{"compound": "CoNiIr2", "space_group": "C2/m, #12", "method": "DFT-r2SCAN", "unscreened plasma energy of free electrons [eV]": 6.88, "least unscreened plasma energy over polarisations [eV]": 5.66, "plasmonic quality −ε1/ε2 at 633 nm": 0.60, "sunlight absorbed by an opaque piece [%]": 26, "daylight through a 10 nm film [%]": 15, "width of hyperbolic range [eV]": 0.00}
{"compound": "La3Pt8Ge3", "space_group": "C2/m", "method": "DFT-r2SCAN", "bulk modulus [GPa]": 134}
{"compound": "Sc2PtAuGa4", "space_group": "Amm2, #38", "method": "DFT-r2SCAN", "mean Bader charge (Sc) [e]": 1.59, "mean Bader charge (Pt) [e]": -1.70, "mean Bader charge (Au) [e]": -1.52, "mean Bader charge (Ga) [e]": 0.01}
{"compound": "La4CSe3", "space_group": "P2/c, #13", "method": "r2SCAN+rVV10", "states at the Fermi level [per eV per atom]": 0.41}
{"compound": "CuAg4In", "space_group": "P4/mmm, #123", "method": "DFT-r2SCAN", "unscreened plasma energy of free electrons [eV]": 8.30, "least unscreened plasma energy over polarisations [eV]": 7.82, "lowest plasmon [eV]": 8.34, "plasmonic quality −ε1/ε2 at 633 nm": 1.2, "sunlight absorbed by an opaque piece [%]": 18, "daylight through a 10 nm film [%]": 30}
{"compound": "Li2BeSiTe4", "space_group": "I-4, #82", "method": "r2SCAN+rVV10", "hole mass (in the ab plane) [m_e]": 0.62, "hole mass (along c) [m_e]": 0.41}
{"compound": "ScMg3Ag", "space_group": "C2/m, #12", "method": "DFT-r2SCAN", "volume [Å³ per atom]": 21.3}
{"compound": "Ti3SeBr4Cl3", "space_group": "P3, #143", "method": "r2SCAN+U+rVV10", "mean Bader basin volume (Ti) [Å³]": 10.2, "mean Bader basin volume (Se) [Å³]": 32.6, "mean Bader basin volume (Br) [Å³]": 32.7, "mean Bader basin volume (Cl) [Å³]": 29.5}
{"compound": "Ba7Zr(BO3)6", "space_group": "R-3", "method": "DFT-r2SCAN", "field gradient Vzz (Zr) [×10²¹ V/m²]": 2.63, "field gradient's asymmetry (Zr)": 0.00, "quadrupole coupling size (Zr) [MHz]": 11.2, "highest NQR line (Zr) [MHz]": 3.36, "field gradient Vzz (B) [×10²¹ V/m²]": 2.58, "field gradient's asymmetry (B)": 0.37}
{"compound": "Ba3CoRu2O9", "space_group": "P-3m1, #164", "method": "r2SCAN+U", "energy above hull [meV/atom]": 10, "density [g/cm³]": 6.93}
{"compound": "La4RhSe3", "space_group": "Cmmm, #65", "method": "r2SCAN+rVV10", "elastic constant (C44) [GPa]": 25.7, "elastic constant (C55) [GPa]": 57.9, "elastic constant (C66) [GPa]": 24.5}
{"compound": "Tl3UPu2Te6", "space_group": "C2/m, #12", "method": "r2SCAN+rVV10", "mean Bader charge (Tl) [e]": 0.49, "mean Bader charge (U) [e]": 1.71, "mean Bader charge (Pu) [e]": 1.56, "mean Bader charge (Te) [e]": -1.05}